Computed values

Ag substituting for Ni (6-fold site) in HfNiAl (P-62m) (1 in 9) was studied in WC (remark: doubtful: it includes the strain energy of another functional's geometry), where its substitution energy E_sub equals 1.79 eV.
Within DFT (PBEsol), cadmium substituting for magnesium (CdMg) (site 2 of 5) in tetragonal In1 Mg14 Sn1 (No. 123) (sublattice concentration 1/28) is found to have a substitution energy E_sub of -0.30 eV.